Simulation summary

Ir4 Mg1 (I4/m, no. 87), (110) slab, slab thickness = 17.2 Å / HSE06 / DOS near EF (about ±0.2 eV): 0.477 states/eV per atom
Pd1 Se2 Zr6, (101̄0) slab, ≈13-Å-thick layer with the outermost Zr substituted by Ti, indices in the ordered crystal's lattice basis / r2SCAN / DOS near EF (about ±0.2 eV): 0.648 states/eV per atom / spin polarisation in the vicinity of the Fermi level: 11.48 % / maximum local spin moment: 1.177 μB
C2 Ce1 Co1 (Cc, no. 9), (010) slab, slab thickness = 10.4 Å / PBEsol / DOS near EF (about ±0.2 eV): 1.485 states/eV per atom
Au4 In2 Sb1 (R3̄m, no. 166), (101̄1) slab, slab thickness = 6.2 Å / r2SCAN (remark: doubtful) / DOS near EF (about ±0.2 eV): 0.336 states/eV per atom
Ti3Ni2 (P4/mmm), (110) surface, 8.4 Å film / HSE06 / DOS near EF (about ±0.2 eV): 0.482 states/eV per atom
Ca1 Ir1 Y1, (110) slab, ca. 7 Å thick, outermost calcium exchanged for lanthanum / SCAN+rVV10 / DOS near EF (about ±0.2 eV): 1.101 states/eV per atom
Ge2 Sn1 (Imma, no. 74), (001) slab, 12.0 Å film with H-terminated surfaces / PBEsol / DOS near EF (about ±0.2 eV): 0.038 states/eV per atom / surface energy γ relative to the bulk crystal and gas-phase H₂: 0.588 J m⁻²
Co2 Cu1 Ni3 (P3̄m1, no. 164), (0001) slab, slab thickness = 18.2 Å / PBEsol / DOS near EF (about ±0.2 eV): 1.219 states/eV per atom / spin polarisation in the vicinity of the Fermi level: -68.91 % / maximum local spin moment: 1.713 μB
Co3 Mo1 (Pmmn, no. 59) / optB88-vdW / DOS near EF (about ±0.2 eV): 0.951 states/eV per atom / spin polarisation in the vicinity of the Fermi level: -8.75 % / maximum local spin moment: 0.686 μB
CoPt2Cu (P4/mmm), (110) surface, 7.6 Å film / HLE17 / DOS near EF (about ±0.2 eV): 0.549 states/eV per atom / spin polarisation in the vicinity of the Fermi level: -33.81 % / maximum local spin moment: 2.168 μB
ordered Ba₀.₅Ca₀.₅ (P4/nmm, no. 129), (001) slab, slab thickness = 9.0 Å / LDA / DOS near EF (about ±0.2 eV): 1.114 states/eV per atom
Gd1 Rh1 Si1 (Pnma, no. 62), (110) slab, slab thickness = 3.7 Å / HSE06 / DOS near EF (about ±0.2 eV): 0.385 states/eV per atom / spin polarisation in the vicinity of the Fermi level: 5.90 % / maximum local spin moment: 7.270 μB
Ni1 Sn1 (P6/mmm, no. 191), (101̄1) slab, slab thickness = 11.4 Å / LDA / DOS near EF (about ±0.2 eV): 0.627 states/eV per atom
Ir1 Se4 Sn1 (C2/m, no. 12), 2D slab, 4 ML / HSE06+D3(BJ) / DOS near EF (about ±0.2 eV): 0.391 states/eV per atom
Ni5As (C2/m), (110) surface, 4.1 Å film / PBEsol / DOS near EF (about ±0.2 eV): 1.972 states/eV per atom
Ca2 O3 Sc1 (Immm, no. 71), (001) slab, slab thickness = 4.9 Å / PBEsol / DOS near EF (about ±0.2 eV): 0.406 states/eV per atom